Computed values

With optB86b-vdW, we obtain for a bilayer of BiTeCl (Te-Bi-Cl from the bottom) in AbC AcB stacking (sites lettered from the bottom, anions in capitals) (remark: not checked against measurements) a valence band edge referenced to the upper vacuum level of -6.977 eV and a CBM vs. vacuum (top surface) of -6.047 eV.
With LDA, we obtain for an α-In2Se3-type monolayer of Ga2S2Se (S-Ga-S-Ga-Se from the bottom) (relaxation started from the polar configuration with the tetrahedral metal site below the octahedral one) (remark: not checked against measurements) a valence band edge referenced to the upper vacuum level of -6.127 eV and a CBM vs. vacuum (top surface) of -5.197 eV.
With optB86b-vdW, we obtain for a GaSe/HfSSe van der Waals heterostructure with GaSe below and HfSSe above, AbbA CbA stacked, HfSSe sequence S-Hf-Se from the bottom (stacking written from the bottom layer up, anion sites capitalized, lattice mismatch fully accommodated by strain) (remark: not checked against measurements) a valence band edge referenced to the upper vacuum level of -5.962 eV and a CBM vs. vacuum (top surface) of -5.161 eV.
Calculations on the van der Waals bilayer of monolayer H-MoTe2 on polar monolayer Ga2Te3 in the α-In2Se3 structure (2×2 on √3×√3 cells, rotated by 30°, the polar layer strained to fit, the polar layer's dipole towards H-MoTe2, which lies on its fourfold side) with rev-vdW-DF2 with spin-orbit coupling (remark: not checked against measurements; rough, as the gap is nearly or fully closed) yield a valence band maximum relative to the vacuum above, at Γ in the supercell's folded zone of -4.361 eV, a fraction of the VBM probability density in layer 1 from the bottom of 100 %, a fraction of the VBM probability density in layer 2 from the bottom of 0.00 %, a conduction band minimum relative to the vacuum above (at 0.13 of the way from M to K in the supercell's folded zone) of -4.387 eV, a contribution of layer 1 from the bottom to the conduction band minimum of 97 % and a contribution of layer 2 from the bottom to the conduction band minimum of 3 %.
Calculations on a heterobilayer of antiparallel GaSe-type AlS stacked on HfS2 in the AbC AccA configuration (stacking written from the bottom layer up, anion sites capitalized, lattice mismatch fully accommodated by strain) with rev-vdW-DF2 (remark: not checked against measurements) yield a valence band edge referenced to the upper vacuum level of -6.298 eV and a CBM vs. vacuum (top surface) of -5.342 eV.
Calculations on an SnS-type monolayer of PbGeS2 (Ge and S above, Pb and S below) (energy-minimized from a polar starting model) with r2SCAN+rVV10 (remark: not checked against measurements; another form is lower than the polar one) yield an E_VBM − E_vac,above at k = 0.80·ΓX of -5.478 eV and a conduction band edge at Y with respect to the vacuum level above the slab of -3.937 eV.
Calculations on a SnSSe (S-Sn-Se from the bottom) on SnSe2 bilayer in AbC BcA stacking (stacking written from the bottom layer up, anion sites capitalized, lattice mismatch fully accommodated by strain) with optB86b-vdW (remark: not checked against measurements) yield a valence band edge referenced to the upper vacuum level of -5.735 eV and a CBM vs. vacuum (top surface) of -5.447 eV.
Calculations on the antiparallel AbbA BaaB stacking of bilayer GaSe-prototype AlS (stacking order: bottom → top, anions: uppercase) with optB86b-vdW (remark: not checked against measurements) yield a valence band edge referenced to the upper vacuum level of -6.194 eV and a CBM vs. vacuum (top surface) of -4.382 eV.
With rev-vdW-DF2 with spin-orbit coupling, we obtain for a bilayer of boron phosphide on MoSSe (Se-Mo-S from the bottom) in AbA Bc stacking (stacking written from the bottom layer up, anion sites capitalized, lattice mismatch fully accommodated by strain) (remark: not checked against measurements) an E_VBM(K) − E_vac (top side) of -5.340 eV, a fraction of the VBM probability density in layer 1 from the bottom of 3 %, a fraction of the VBM probability density in layer 2 from the bottom of 97 %, a conduction band edge at K with respect to the vacuum level above the slab of -4.512 eV, a contribution of layer 1 from the bottom to the conduction band minimum of 15 % and a contribution of layer 2 from the bottom to the conduction band minimum of 85 %.
Calculations on an AbbA CbA-stacked antiparallel heterobilayer of MgBr2 on GaSe (stacking written from the bottom layer up, anion sites capitalized, lattice mismatch fully accommodated by strain) with optB86b-vdW (remark: not checked against measurements) yield a valence band edge referenced to the upper vacuum level of -5.782 eV and a CBM vs. vacuum (top surface) of -3.950 eV.
With LDA, we obtain for a stack of two identically oriented MoGe2N4 monolayers in the AbBcBbA BcCaCcB arrangement (stacking order: bottom → top, anions: uppercase) (remark: not checked against measurements) a valence band edge referenced to the upper vacuum level of -5.528 eV and a CBM vs. vacuum (top surface) of -4.705 eV.
Calculations on a SnSSe (Se-Sn-S from the bottom) on HfSe2 bilayer in AbC BcA stacking (stacking written from the bottom layer up, anion sites capitalized, lattice mismatch fully accommodated by strain) with rev-vdW-DF2 (remark: not checked against measurements) yield a valence band edge referenced to the upper vacuum level of -6.119 eV and a CBM vs. vacuum (top surface) of -5.753 eV.
Calculations on a single CuInP2S6-type layer of AgAlP2S6 (relaxed from polar initial geometry, dipole pointing upward) with LDA (remark: not checked against measurements; it has no polar well) yield a valence band edge referenced to the upper vacuum level of -5.886 eV and a CBM vs. vacuum (top surface) of -3.852 eV.
Calculations on a SnS2-supported HfSSe layer (S-Hf-Se upward) in AbC AcB registry (stacking written from the bottom layer up, anion sites capitalized, lattice mismatch fully accommodated by strain) with rev-vdW-DF2 with spin-orbit coupling (remark: not checked against measurements) yield a VBM at Γ relative to the vacuum level above of -5.772 eV, a fraction of the VBM probability density in layer 1 from the bottom of 0.00 %, a fraction of the VBM probability density in layer 2 from the bottom of 100 %, a conduction band edge at M with respect to the vacuum level above the slab of -5.451 eV, a contribution of layer 1 from the bottom to the conduction band minimum of 70 % and a contribution of layer 2 from the bottom to the conduction band minimum of 30 %.
With r2SCAN+rVV10, we obtain for an antiparallel bilayer of H-WTe2 on SnS2 in AbC AcA stacking (sites lettered from the bottom, anions in capitals, strained to a common lattice) (remark: not checked against measurements; rough, as the gap is nearly or fully closed) an E_VBM(K) − E_vac (top side) of -4.965 eV, a fraction of the VBM probability density in layer 1 from the bottom of 1 %, a fraction of the VBM probability density in layer 2 from the bottom of 99 %, a conduction band edge at M with respect to the vacuum level above the slab of -4.825 eV, a contribution of layer 1 from the bottom to the conduction band minimum of 93 % and a contribution of layer 2 from the bottom to the conduction band minimum of 7 %.
With LDA, we obtain for an antiparallel bilayer of CdI2-type PbBr2 in AbC AcB stacking (sites lettered from the bottom, anions in capitals) (remark: not checked against measurements) a valence band edge referenced to the upper vacuum level of -6.967 eV and a CBM vs. vacuum (top surface) of -4.508 eV.
With r2SCAN+rVV10, we obtain for a 3-layer stack of α-In2Se3 (fourfold side down) in AbBcA CaAbC BcCaB stacking (sites lettered from the bottom, anions in capitals) (remark: not checked against measurements; rough, as the gap is nearly or fully closed) an Ev relative to the top-surface vacuum level (maximum at k = 0.30 × ΓM from Γ) of -6.706 eV, a fraction of the VBM probability density in layer 1 from the bottom of 0.00 %, a fraction of the VBM probability density in layer 2 from the bottom of 0.00 %, a fraction of the VBM probability density in layer 3 from the bottom of 100 %, an E_CBM at Γ w.r.t. the vacuum above the top surface of -6.780 eV and a contribution of layer 1 from the bottom to the conduction band minimum of 0.00 %.
With optB86b-vdW, we obtain for monolayer CdCl2 on monolayer ZrSe2 (parallel, AbC AbC stacking) (stacking written from the bottom layer up, anion sites capitalized, lattice mismatch fully accommodated by strain) (remark: not checked against measurements) a valence band edge referenced to the upper vacuum level of -5.686 eV and a CBM vs. vacuum (top surface) of -5.225 eV.
Calculations on an α-In2Se3-type monolayer of AlInSSe2 (Se-Al-S-In-Se from the bottom) (relaxed from a polar start, fourfold metal below and sixfold above) with PBEsol (remark: not checked against measurements) yield a valence band edge referenced to the upper vacuum level of -6.111 eV and a CBM vs. vacuum (top surface) of -4.996 eV.